When Ag3Pt [I4/mmm, #139] is calculated with PBEsol, the electronic density of states near the Fermi level (within about 0.4 eV) is 0.291 states/eV per atom. When the (10-11) surface plane of Ca3N2 [P-3m1, #164] (slab thickness = 8.9 Å) is calculated with HSE06, the surface energy γ is 0.73 J/m^2. We ran HSE06 on the (100) surface plane of InNa5O4 [Pmmn, #59] (slab thickness = 11.0 Å) and found that its average nearest-neighbor distance is 2.156 Å, its extent of the slab's atomic coordinates along the surface normal is 10.81 Å and its minimum nearest-neighbour distance is 2.016 Å. We ran PBEsol on Si8Ti7V [Pmmm, #47] and found that its electronic density of states near the Fermi level (within about 0.4 eV) is 0.644 states/eV per atom. When a neutral missing nickel atom (site 2 of 4) in Ni9TiZn2 [P4/mmm, #123] (supercell size: 48 atoms) is calculated with r2SCAN, the electronic density of states near the Fermi level (within about 0.4 eV) is 0.750 states/eV per atom, the spin polarisation of the electronic states near the Fermi level is -53.26 %, the net μ_spin per cell is 11.1 Bohr magnetons and the maximum spin magnetic moment on a single atom is 0.622 Bohr magnetons. We ran LDA on the (10-10) surface plane of Al4Co2NiRh [R-3m, #166] (slab thickness = 5.9 Å) and found that its electronic density of states near the Fermi level (within about 0.2 eV) is 0.433 states/eV per atom and its maximum spin magnetic moment on a single atom is 0.008 Bohr magnetons. When the (110) surface plane of Hf3Mn2Pd [P4/mmm, #123] (slab thickness = 9.0 Å) is calculated with BEEF-vdW (remark: doubtful: the cells may differ in a second way, such as a distortion that only some of them made, so their differences needn't come from the stated change), the magnetization M is 0.65 Bohr magnetons per atom. When the (110) surface plane of AsPRh [P2_1/c, #14] (slab thickness = 8.0 Å) is calculated with SCAN+rVV10 (remark: doubtful: it includes the strain energy of another functional's geometry), the surface energy γ is 1.81 J/m^2. When Al2NY6 [Fm-3m, #225] is calculated with r2SCAN+D3(BJ), the electronic density of states near the Fermi level (within about 0.4 eV) is 0.738 states/eV per atom. We ran r2SCAN+D3(BJ) on a 2D sheet of NbPtS2Se2 [Pm, #6] (1 ML) and found that its average nearest-neighbor distance is 2.455 Å, its vertical distance between the top and bottom atoms is 3.376 Å, its cell length a is 3.514 Å and its b-axis length is 5.916 Å. We ran r2SCAN on H substituting for O in rutile VO2 [P42/mnm] (1 in 16) and found that its ΔE_sub is 3.22 eV. When a neutral Pb vacancy (next to 1 S and 3 Te) in Pb3Cd5S6Te2 [Cm] (32-atom cell, from the pure elements) is calculated with LDA (remark: doubtful: it includes the strain energy of another functional's geometry), the energy of formation is 1.37 eV.